Computed values

[r2SCAN] strontium palladium antimonide SrPdSb (P-6m2, hexagonal) (remark: without LO-TO splitting): highest phonon wavenumber at q = 0 (without LO–TO splitting) = 191 cm-1
[LDA] CoIr2Si6 (P-3m1) (remark: doubtful: it includes the strain energy of another functional's geometry): E_form = -0.54 eV atom⁻¹
[RPA@r2SCAN] niobium iron arsenide NbFeAs (F-43m, cubic): E_form = -0.52 eV atom⁻¹
[RPA@r2SCAN] AuSnAs (R3m): E_form = 0.03 eV atom⁻¹
[r2SCAN] intermetallic Ir2Rh3Al5 (P4/mmm, tetragonal): bulk resistivity at room temperature = 5.5 uOhm cm
[r2SCAN] intermetallic FeMoAl (P-3m1, trigonal) (remark: not the ground state): E_form = -0.07 eV atom⁻¹
[r2SCAN] zircon-type ThSiO4: E_form = -3.68 eV atom⁻¹ [experiment: formation enthalpy -2117.5 kJ/mol, or -3.6577 eV/atom (thorite, 298.15 K)]
[optB86b-vdW] Nb4S3Se5 (P3m1), +2.4% uniaxial strain along [1-100], other dimensions held: mean density of states in a window of roughly ±0.4 eV centred on EF = 0.742 states/eV per atom
[HSE06] cadmium mercury zinc telluride CdHg2Zn2Te5 (I-4m2, tetragonal): calculated band gap Eg = 0.96 eV
[HSE06] ZrTi2SiO8 (Cmmm, orthorhombic): calculated minimum direct energy gap = 3.521 eV
[HSE06] cadmium zinc selenide CdZn3Se4 (P-4m2, tetragonal), biaxial ε∥ = -0.75%, (110) plane: cell volume per atom = 24.4 Å^3/atom
[rSCAN] intermetallic Zr6AuGa (Pm-3, cubic): cell volume per atom = 20.7 Å^3/atom